* H_i near Al2O3/In-terminated InP(001), 0.3 Å into the InP from interface 2, the lower cation-terminated (001) face of InP against Al2O3, bonded to 1 O at charge +1, bonded to 1 O at charge -1: HISS (remark: one site in one model; shallow levels aren't counted; includes a wider rearrangement of the stack) stable charge from the valence band maximum to the conduction band minimum of InP 1 e
* In dangling bond (backed by two P and one O) with added OH near the interface of HfO2 on In-terminated InP(001), 1.0 Å into InP from its cation-terminated (001) underside, which forms interface 2 with HfO2: DFT (r2SCAN) (remark: one site in one model; shallow levels aren't counted; a lower structure may be missing; the passivant also bonds to other atoms; its depth differs with its charge) stable charge from the valence band maximum to the conduction band minimum of InP 0.00 e